When Pa-3 SrN2O6 (110) with a F-43m YPtSb (110) overlayer is calculated with r2SCAN+rVV10, the work of separation W_sep is 1.28 J/m2, the shortest distance across the interface is 2.09 angstrom and the interface dipole potential is -0.306 eV. When Fm-3m Al(100) on P6322 SrTa4O11(10-12) is calculated with r2SCAN+rVV10 (remark: this method failed a lab check: work of separation), the work of separation W_sep is 1.17 J/m2. When PtS2 on HgI2 is calculated with r2SCAN+rVV10 with HSE06 band edges (remark: this method failed a lab check: barrier for holes), the valence band offset of the bottom layer with respect to the top layer is 0.424 eV. When Pmmn Ag3Sn(001) on Pnma SrCaGe(100), fit 3 is calculated with r2SCAN+rVV10 (remark: this method failed a lab check: work of separation), the work of separation W_sep is 1.21 J/m2. We ran r2SCAN with HSE06 band edges on CdZnTe2 (110) with a Rh overlayer (remark: this method failed a lab check: a barrier's change between two contacts on one III–V crystal; this method failed a lab check: a barrier's change between two nitrides or other such compounds on Si or Ge) and found that its electron Schottky barrier is 0.611 eV and its hole Schottky barrier is 0.866 eV. When Ga2O3 (01−12) (corundum structure) with a Re (0001) overlayer is calculated with r2SCAN+rVV10 with HSE06 band edges, the electron Schottky barrier is 1.22 eV. We ran r2SCAN+rVV10 on R-3 Pd20Te7(11-20) on Pm-3m MgAu(110) and found that its work of separation W_sep is 2.17 J/m2, its shortest distance across the interface is 2.56 angstrom and its ΔΦ (film relative to the substrate) is 0.778 eV. We ran r2SCAN+rVV10 with HSE06 band edges on Cmce Ba5Sb4(100) on F-43m DyNiSb(100) (remark: 4f levels left out) and found that its valence band offset of the film with respect to the substrate is -0.229 eV and its conduction band offset of the film with respect to the substrate is 0.0525 eV. When P63/mmc Ti(0001) on Fm-3m Cu(100), fit 3 is calculated with r2SCAN+rVV10, the work of separation W_sep is 4.27 J/m2, the shortest distance across the interface is 2.54 angstrom and the ΔΦ (film relative to the substrate) is 0.100 eV. We ran r2SCAN+rVV10 on P-3m1 CaI2(0001) on R-3m KLaTe2(0001) and found that its work of separation W_sep is 0.182 J/m2, its shortest distance across the interface is 3.68 angstrom and its interface dipole potential is 0.379 eV. When the AlN–Al0.0625Ga0.9375N heterointerface (substrate: AlN(0001)) is calculated with HSE06 with spin–orbit coupling, the conduction band offset of the second layer with respect to the first layer is -1.35 eV, the calculated E_g(first layer) is 5.64 eV and the calculated E_g(second layer) is 3.45 eV. We ran HSE06 with spin–orbit coupling on the GaP–Al0.1875Ga0.8125As0.875P0.125 heterointerface (substrate: GaP(001)) and found that its conduction band offset of the second layer with respect to the first layer is -0.0776 eV, its valence band offset of the first layer with respect to the second layer is -0.531 eV, its calculated E_g(first layer) is 2.22 eV and its calculated E_g(second layer) is 1.61 eV. We ran r2SCAN+rVV10 on Fm-3m Au(111) on R-3c NaNO3(10-14), fit 2 and found that its shortest distance across the interface is 2.70 angstrom and its interface dipole potential is 0.513 eV. When P-1 Fe3Al2Si3(001) on R-3c Al2O3(0001) is calculated with r2SCAN+rVV10 with HSE06 band edges, the valence band offset of the film with respect to the substrate is 4.11 eV and the conduction band offset of the film with respect to the substrate is -3.08 eV. When a BaGa/a-HfO2 gate stack is calculated with r2SCAN with HSE06 band edges (remark: a learned potential made the glass; doubtful), the hole Schottky barrier is 4.59 eV. When P63/mmc MoTe2 (0001) with a P4/nmm PbBrF (001) overlayer is calculated with r2SCAN+rVV10, the work of separation W_sep is 0.243 J/m2, the shortest distance across the interface is 3.80 angstrom and the interface dipole potential is -0.0475 eV. When Fm-3m RbBr (110) with a P63mc BeO (11-20) overlayer is calculated with r2SCAN+rVV10, the work of separation W_sep is 0.363 J/m2, the shortest distance across the interface is 2.49 angstrom and the interface dipole potential is 0.816 eV. We ran r2SCAN on the (1 1 1) surface of cubic Sr2Nb2O7 (strontium pyroniobate) (No. 227) and found that its surface formation energy is 1.2 J/m2. We ran r2SCAN+rVV10 on Fd-3m C(100) on I41/amd BaCu2O2(001) and found that its work of separation W_sep is 1.72 J/m2 and its shortest distance across the interface is 1.87 angstrom. When F-43m CdTe (110) with a F-43m BeSe (110) overlayer is calculated with r2SCAN+rVV10, the work of separation W_sep is 0.196 J/m2, the shortest distance across the interface is 2.56 angstrom and the interface dipole potential is 0.305 eV. When F-43m AlAs (100) with a P-421m BaTe3 (001) overlayer is calculated with r2SCAN+rVV10, the work of separation W_sep is 1.71 J/m2, the shortest distance across the interface is 2.58 angstrom and the interface dipole potential is -0.560 eV. We ran r2SCAN on monoclinic Ti6C5 (No. 12) and found that its calculated density is 4.72 g/cm3, its signed distance to the hull of all other phases (positive above) is -23 meV atom⁻¹, its E_coh is 7.00 eV/atom and its electronic density of states at the Fermi level N(E_F) is 0.27 per eV per atom. We ran r2SCAN+rVV10 on I41md NbP(103) on Fm-3m Cu(100), fit 3 and found that its work of separation W_sep is 2.81 J/m2, its shortest distance across the interface is 2.21 angstrom and its ΔΦ (film relative to the substrate) is 0.426 eV. When tetragonal Fe5SiB2 (No. 140) is calculated with r2SCAN, the in-plane strain for the best match to the MgO(001) substrate without symmetry breaking is 7.2 %, the minimum matching area on MgO(001) within 2% lattice mismatch is 150 Å², the misfit strain for the best simple symmetry-preserving match to MgO(001) is 7.2 % and the misfit strain for the best simple lattice match to MgO(001) is 7.2 %. When wolframite indium tantalate is calculated with r2SCAN, the shear modulus G is 76 GPa and the modulus of elasticity is 202 GPa. When Fd-3m Si (110) with a Fddd Sc2Se3 (001) overlayer, fit 2 is calculated with r2SCAN+rVV10, the work of separation W_sep is 1.09 J/m2, the shortest distance across the interface is 2.40 angstrom and the interface dipole potential is -0.787 eV. When Fm-3m KCl (110) on top of I41/amd YPO4 (100) is calculated with r2SCAN+rVV10 with HSE06 band edges, the valence band offset of the film with respect to the substrate is -0.239 eV and the conduction band offset of the film with respect to the substrate is -1.52 eV. When Ba3Ta2O8 (R-3m) is calculated with r2SCAN, the E_f is -3.2 eV/atom. When F-43m CdTe (110) on top of Fm-3m SrF2 (110) is calculated with r2SCAN+rVV10 with HSE06 band edges, the valence band offset of the film with respect to the substrate is 4.15 eV and the conduction band offset of the film with respect to the substrate is -3.63 eV. When P-3m1 Ta2C (01-11) on top of P-4m2 InGaSb2 (100) [zincblende (110)] is calculated with r2SCAN+rVV10 with HSE06 band edges (remark: this method failed a lab check: a barrier's change between two metals on one substrate), the electron Schottky barrier is -0.0128 eV and the hole Schottky barrier is 0.125 eV. When P4/nmm PrSF (001) with a P63mc CdBr2 (0001) [4H polytype] overlayer is calculated with r2SCAN+rVV10, the work of separation W_sep is 0.213 J/m2, the shortest distance across the interface is 3.62 angstrom and the interface dipole potential is -0.0881 eV. When BiOCl (001) (matlockite structure) with a Bi (0001) overlayer is calculated with r2SCAN+rVV10, the interlayer distance at the interface is 3.08 angstrom.